Calculated properties

amorphous In-Ga oxide (In:Ga = 1:5), O atom (neighbours Ga at 1.88 Å (which has 5 O), Ga at 2.01 Å (5 O), In at 2.23 Å (5 O), In at 2.65 Å (6 O)), defect-free, quenched sample 5, 1 eV broadening, energy scale calibrated to ZnO's measured peak; r2SCAN with a full core hole (remark: not checked against measurements; a learned potential made the glass); peak cross-section of the O K-edge absorption (1st of 3 peaks) 1.17 Mb; peak cross-section of the O K-edge absorption (2nd of 3 peaks) 0.79 Mb; peak cross-section of the O K-edge absorption (3rd of 3 peaks) 0.73 Mb
amorphous In-Ga-Zn oxide (In:Ga:Zn = 1:4:1), O atom (neighbours Ga at 1.80 Å (which has 4 O), Ga at 1.81 Å (4 O), Ga at 2.03 Å (6 O)), defect-free, quenched sample 6, 1 eV broadening, energy scale calibrated to ZnO's measured peak; r2SCAN with half a core hole (remark: not checked against measurements; a learned potential made the glass); peak cross-section of the O K-edge absorption (1st of 3 peaks) 1.20 Mb; peak cross-section of the O K-edge absorption (2nd of 3 peaks) 1.00 Mb; peak cross-section of the O K-edge absorption (3rd of 3 peaks) 0.44 Mb
amorphous In-Ga oxide (In:Ga = 2:1), O atom (neighbours Ga at 1.84 Å (which has 5 O), In at 2.06 Å (7 O), In at 2.13 Å (6 O)), defect-free, quenched sample 2, 1 eV broadening, energy scale calibrated to ZnO's measured peak; r2SCAN with a full core hole (remark: not checked against measurements; a learned potential made the glass); peak cross-section of the O K-edge absorption (1st of 4 peaks) 0.87 Mb; peak cross-section of the O K-edge absorption (2nd of 4 peaks) 0.74 Mb; peak cross-section of the O K-edge absorption (3rd of 4 peaks) 0.72 Mb; peak cross-section of the O K-edge absorption (4th of 4 peaks) 0.44 Mb
amorphous Ga-Zn-O with Ga:Zn = 1:5, O atom (neighbours Zn at 1.90 Å (which has 4 O), Zn at 1.94 Å (4 O), Zn at 1.95 Å (4 O), Zn at 1.99 Å (4 O)), defect-free, quenched sample 7, 1 eV broadening, energy scale calibrated to ZnO's measured peak; LAK with a full core hole on r2SCAN geometries (remark: not checked against measurements; a learned potential made the glass); peak cross-section of the O K-edge absorption (1st of 3 peaks) 0.73 Mb; peak cross-section of the O K-edge absorption (2nd of 3 peaks) 1.00 Mb; peak cross-section of the O K-edge absorption (3rd of 3 peaks) 0.45 Mb
amorphous InGaZnO4 with a low mass density of 5.24 g cm⁻³, O atom (neighbours Zn at 1.90 Å (which has 4 O), Zn at 2.02 Å (4 O), In at 2.21 Å (5 O), In at 2.56 Å (6 O)), defect-free, quenched sample 7, rearranged to a lower form, 1 eV broadening, energy scale calibrated to ZnO's measured peak; r2SCAN with a full core hole (remark: not checked against measurements; a learned potential made the glass); peak cross-section of the O K-edge absorption (1st of 2 peaks) 1.07 Mb; peak cross-section of the O K-edge absorption (2nd of 2 peaks) 0.78 Mb
amorphous InGaZnO_x (In/Ga/Zn molar ratio 3/2/1), O atom (of a hydroxyl; neighbours Ga at 1.85 Å (which has 4 O), Zn at 2.18 Å (5 O); H at 0.972 Å; 0.97 Å from the defect) at interstitial H (charge +1; as a hydroxyl; nearest metals Ga at 2.4 Å, Zn at 2.5 Å, Ga at 3.1 Å, In at 3.2 Å and Zn at 3.7 Å), 1 eV broadening, energy scale calibrated to ZnO's measured peak; r2SCAN with half a core hole (remark: not checked against measurements; a learned potential made the glass); peak cross-section of the O K-edge absorption (the only peak) 1.42 Mb
amorphous In-Ga-Zn oxide (In:Ga:Zn = 2:1:3), O atom (neighbours Ga at 1.91 Å (which has 4 O), Zn at 2.02 Å (4 O), Zn at 2.07 Å (4 O), In at 2.21 Å (6 O)), defect-free, quenched sample 3, 1 eV broadening, energy scale calibrated to ZnO's measured peak; r2SCAN with a full core hole (remark: not checked against measurements; a learned potential made the glass); peak cross-section of the O K-edge absorption (1st of 2 peaks) 1.23 Mb; peak cross-section of the O K-edge absorption (2nd of 2 peaks) 1.02 Mb
amorphous In-Zn-O with In:Zn = 2:1, O atom (neighbours Zn at 1.92 Å (which has 4 O), Zn at 2.02 Å (5 O), In at 2.15 Å (5 O), In at 2.23 Å (6 O)), defect-free, quenched sample 7, 1 eV broadening, energy scale calibrated to ZnO's measured peak; r2SCAN with a full core hole (remark: not checked against measurements; a learned potential made the glass); peak cross-section of the O K-edge absorption (1st of 5 peaks) 0.91 Mb; peak cross-section of the O K-edge absorption (2nd of 5 peaks) 0.79 Mb; peak cross-section of the O K-edge absorption (3rd of 5 peaks) 0.83 Mb; peak cross-section of the O K-edge absorption (4th of 5 peaks) 0.79 Mb; peak cross-section of the O K-edge absorption (5th of 5 peaks) 0.36 Mb